Computed values

monoclinic Au₅Ge₂Sn₂ [No. 12] by DFT-r2SCAN => width of hyperbolic range 0.00 eV, mean interband ε2 from 800 to 2500 nm 52
monoclinic Al₂Ga₇Zn₂ [No. 12] by DFT-r2SCAN => width of hyperbolic range 0.00 eV, mean interband ε2 from 800 to 2500 nm 110
Zr2CuAl2 [C2/m] by DFT-r2SCAN => width of hyperbolic range 0.00 eV, mean interband ε2 from 800 to 2500 nm 37
rhombohedral P₃Se₄SiY₈ [No. 166] by DFT-r2SCAN => width of hyperbolic range 0.00 eV, mean interband ε2 from 800 to 2500 nm 1.5
orthorhombic Cu₂Y₃ [No. 65] by DFT-r2SCAN => width of hyperbolic range 0.00 eV, mean interband ε2 from 800 to 2500 nm 40
tetragonal Ir₂Sn₂Sr [No. 129] by DFT-r2SCAN => width of hyperbolic range 0.00 eV, mean interband ε2 from 800 to 2500 nm 41
In3Te [Imma] by r²SCAN+rVV10 => width of hyperbolic range 0.00 eV, mean interband ε2 from 800 to 2500 nm 39
orthorhombic Al₄BaGa₂ [No. 65] by DFT-r2SCAN => width of hyperbolic range 0.00 eV, mean interband ε2 from 800 to 2500 nm 42
Mg5Pd6Si [Cmmm] by DFT-r2SCAN => width of hyperbolic range 0.00 eV, mean interband ε2 from 800 to 2500 nm 22
SrAg6Ga2 [P4/mmm] by DFT-r2SCAN => width of hyperbolic range 0.00 eV, mean interband ε2 from 800 to 2500 nm 48
monoclinic AuBaBi₂Pd [No. 11] by r²SCAN+rVV10 => width of hyperbolic range 0.00 eV, mean interband ε2 from 800 to 2500 nm 33
rhombohedral AuBaPt₂ [No. 166] by DFT-r2SCAN => width of hyperbolic range 1.41 eV, mean interband ε2 from 800 to 2500 nm 5.8
trigonal F₆FrZn₂ [No. 162] by DFT-r2SCAN => width of hyperbolic range 0.20 eV, mean interband ε2 from 800 to 2500 nm 2.1
rhombohedral Ag₄AlCaZn₂ [No. 166] by DFT-r2SCAN => width of hyperbolic range 0.00 eV, mean interband ε2 from 800 to 2500 nm 30
monoclinic Au₃Ca₃Ga₈ [No. 12] by DFT-r2SCAN => width of hyperbolic range 0.00 eV, mean interband ε2 from 800 to 2500 nm 52
monoclinic Ag₄Al₅ [No. 8] by DFT-r2SCAN => width of hyperbolic range 0.00 eV, mean interband ε2 from 800 to 2500 nm 64
Cu3Te2 [P4mm] by DFT-r2SCAN => width of hyperbolic range 0.00 eV, mean interband ε2 from 800 to 2500 nm 13
monoclinic Ga₂Pt₈Sn [No. 12] by DFT-r2SCAN => width of hyperbolic range 0.00 eV, mean interband ε2 from 800 to 2500 nm 43
tetragonal Ag₁₃Mg₃ [No. 99] by DFT-r2SCAN => width of hyperbolic range 0.00 eV, mean interband ε2 from 800 to 2500 nm 30
monoclinic GaNi₂ [No. 12] by DFT-r2SCAN => width of hyperbolic range 0.00 eV, mean interband ε2 from 800 to 2500 nm 38
orthorhombic IrPdZn₆ [No. 25] by DFT-r2SCAN => width of hyperbolic range 0.00 eV, mean interband ε2 from 800 to 2500 nm 36
trigonal Ba₂Bi₆Pt [No. 164] by r²SCAN+rVV10 => width of hyperbolic range 0.00 eV, mean interband ε2 from 800 to 2500 nm 47
tetragonal Ir₃PtSc₂Si₄ [No. 115] by DFT-r2SCAN => width of hyperbolic range 0.00 eV, mean interband ε2 from 800 to 2500 nm 39
tetragonal In₈NiY₂ [No. 123] by DFT-r2SCAN => width of hyperbolic range 0.00 eV, mean interband ε2 from 800 to 2500 nm 43